crystal & space group & case & theory & remark & result \\
\hline
Nb2ZrTe6 & C2/m & - & HSEsol & - & density of states within about 0.2 eV of the Fermi level 0.394 states/eV per atom \\
InAg8 & I4/mmm & (0 0 1)-oriented surface, 6.2 Å film & r²SCAN+SOC & doubtful & density of states within about 0.2 eV of the Fermi level 0.289 states/eV per atom \\
Zn4LaMg2 & I4/mmm & (1 0 0)-oriented surface, 10.4 Å film & BEEF-vdW & doubtful & density of states within about 0.2 eV of the Fermi level 0.516 states/eV per atom \\
PdCoLaP2 & - & (110) thin film, about 8 Å thick ({100} on the underlying tetragonal axes), with Fe for the outermost Co & HSE06 & - & density of states within about 0.2 eV of the Fermi level 0.311 states/eV per atom; spin polarisation near the Fermi level -1.56 %; largest spin moment on one atom 2.780 μB \\
TiZr2Hf2N5 & I4mm & - & r²SCAN+SOC & - & density of states within about 0.2 eV of the Fermi level 0.352 states/eV per atom \\
Sr6GeN2 & C2/m & - & rev-vdW-DF2 & - & density of states within about 0.2 eV of the Fermi level 0.560 states/eV per atom \\
Au2Nb & P6/mmm & (11-20)-oriented surface, 11.6 Å film & rev-vdW-DF2 & - & density of states within about 0.2 eV of the Fermi level 0.902 states/eV per atom \\
Ga2AgPtSr & P4/nmm & (1 0 0)-oriented surface, 6.6 Å film & r²SCAN & doubtful & density of states within about 0.2 eV of the Fermi level 0.446 states/eV per atom \\